Calculated properties

ordered Zn0.5Hg0.5Se (Cm, #8) | PBEsol | ρ: 6.910 g/cm3 | nearest-neighbor distance averaged over all atoms: 2.497 Å | a-axis length: 13.78 Å | b: 4.140 Å | cell length c: 7.242 Å | conventional unit-cell parameter β: 99.57 °
beta-tungsten, substitutional titanium atom (Ti_W) (14-fold site), Ti doping level: 12.5% | HSE06 | DOS near EF (about ±0.4 eV): 0.541 states/eV per atom
strontium scandium antimonide (SrScSb) (P4/nmm, #129) | r²SCAN+SOC | DOS near EF (about ±0.2 eV): 0.946 states/eV per atom
barium silver selenide (Ba2Ag2Se3) (P-1, #2), substitutional lead on the silver site (Pb_Ag) (site 2 of 2), 1 of 8 replaced | r²SCAN+rVV10 (remark: doubtful: it includes the strain energy of another functional's geometry) | substitution energy E_sub: 1.09 eV
(010) arsenopyrite-type FeAsSe surface, t_film = 14.5 Å | LDA (remark: doubtful: it includes the strain energy of another functional's geometry) | specific surface energy: 1.44 J/m^2
(010) ytterbium(II) bromide surface (Pnnm, #58), t_film = 13.5 Å | r2SCAN (remark: 4f levels left out) | computed minimum direct energy gap: 5.251 eV
Cd4Hg2SeTe5 (P3m1), As substituting for Te (site 5 of 5), 1 in 15 | r2SCAN | computed E_gap (HOMO-LUMO): 0.000 eV | computed maximum bandgap in the neighbourhood of the Fermi energy: 0.221 eV
La3O8 (P-31m) | OFR2 | DOS near EF (about ±0.4 eV): 1.584 states/eV per atom
(001) K2MgGeSe4 surface (I-42m, #121), t_film = 10.0 Å | SCAN | EA: 4.55 eV
hcp cobalt, substitutional zirconium atom (Zr_Co), 1 of 36 replaced | MACE-MPA-0 (machine-learned potential) | substitution energy E_sub: 0.30 eV
Mg4Co intermetallic (C2/c, #15), (001) surface plane, t_film = 3.9 Å | rMS-RPBEl (remark: doubtful) | work function Φ: 3.33 eV
Ni3CuAl4 intermetallic (Pmmm, #47), substitutional gallium on the aluminum site (Ga_Al) (next to 8 Ni), 1 of 16 replaced | r2SCAN | substitution energy E_sub: 0.63 eV
strontium lanthanum iridium silicide (SrLa2Ir6Si6) (Fmmm, #69) | r2SCAN | average distance between La and its 16 nearest neighbours: 3.264 Å
lithium lutetium platinum germanide (LiLuPtGe) (F-43m, #216) | HSE06 | mean atomic volume: 16.5 Å^3/atom
niobium palladium silicide (NbPdSi) (Pnma, #62), substitutional vanadium on the niobium site, V doping level: 25% | r2SCAN | DOS near EF (about ±0.4 eV): 0.579 states/eV per atom
copper silver indium telluride (CuAgIn2Te4) (Pm, #6) | PBEsol | mean atomic volume: 31.4 Å^3/atom
ordered Sr1.5Ca0.5Zn, (110)-oriented film, with a thickness of about 8 Å | BEEF-vdW | work function Φ: 2.90 eV
Ta2Ru (P4/mmm), (110) surface, 4.5 Å film | BEEF-vdW | work function Φ: 4.59 eV
lanthanum nickel bismuth arsenide (LaNi2BiAs) (P4/nmm, #129), (100) surface plane, t_film = 4.4 Å | HSE06 (remark: doubtful: the cells may differ in a second way, such as a distortion that only some of them made, so their differences needn't come from the stated change) | DOS near EF (about ±0.2 eV): 0.420 states/eV per atom
(001) MnSbTe surface (P21/c, #14), t_film = 11.8 Å | BEEF-vdW | work function Φ: 4.76 eV
lanthanum aluminum silicide (LaAl2Si2) (P-3m1, #164), neutral missing silicon atom (v_Si), supercell of 45 atoms | r2SCAN | DOS near EF (about ±0.4 eV): 0.370 states/eV per atom
rubidium lithium titanium chloride (Rb2LiTiCl6) (P-3m1, #164), neutral rubidium self-interstitial (Rb_i), supercell of 30 atoms | LC-ωPBE (remark: doubtful) | computed maximum bandgap in the neighbourhood of the Fermi energy: 3.193 eV
ordered NbAs0.5P0.5 (C2, #5), substitutional bismuth on the phosphorus site (Bi_P) (site 2 of 2), 1 of 9 replaced | LDA (remark: doubtful: it includes the strain energy of another functional's geometry) | substitution energy E_sub: 3.42 eV
UFeC2 (P4/nmm), Lu substituting for U, 1 in 8 | HSE06 | DOS near EF (about ±0.4 eV): 0.408 states/eV per atom
Sr2PdAuIn4 intermetallic (Amm2, #38), (010) surface plane, t_film = 4.6 Å | PBEsol | work function Φ: 3.38 eV
Cr5MnRh6 intermetallic (Cmmm, #65) | PBEsol (remark: not the ground state; doubtful) | DOS near EF (about ±0.4 eV): 1.058 states/eV per atom | degree of spin polarisation around EF: 17.18 % | largest on-site spin moment: 2.567 μB
SrCa2Cu2 (Cc) | r2SCAN | DOS near EF (about ±0.4 eV): 0.632 states/eV per atom
SrFe2OSe2 (Pmmn, #59), substitutional sodium on the strontium site (Na_Sr), 1 of 4 replaced | PBEsol (remark: not the ground state; doubtful: the moment doesn't fit the electron count, so bands are partly filled on this k-mesh) | net spin magnetic moment per cell: 24.69 μB | largest on-site spin moment: 2.630 μB
PtCuAl intermetallic (F-43m, #216), (110) surface plane, t_film = 10.2 Å | vdW-DF-cx (remark: doubtful: it includes the strain energy of another functional's geometry) | specific surface energy: 1.47 J/m^2
ordered K0.5Na0.5HgBr3 (R-3, #148), neutral missing sodium atom (v_Na), pure-element reservoirs, 40-atom supercell | r2SCAN | E_f: 4.63 eV
α-magnesium sesquicarbide, substitutional barium on the magnesium site (Ba_Mg), 1 of 12 replaced | DD-RSH-CAM | computed maximum bandgap in the neighbourhood of the Fermi energy: 2.546 eV | computed E_gap (HOMO-LUMO): 2.546 eV
Li2YScSe4 (P2/m), neutral Li-on-Y antisite, 32-atom cell | BLYP | computed maximum bandgap in the neighbourhood of the Fermi energy: 1.522 eV | computed E_gap (HOMO-LUMO): 0.000 eV